DFT results

At the DD-PBE0 on HSE06 geometries level, Rh on Mg's site in MgO (Fm-3m) (charge 0, spin 1/2, about D4h symmetry, nucleus: Mg with 6 O at 2.09 to 2.10 Å, 4.22 Å from the atom with the most spin, mean of 4 alike) shows a quadrupole coupling eQVzz/h of ²⁵Mg of 1.08 MHz and a net spin on the atom (in its Voronoi cell) of 0.001 electrons.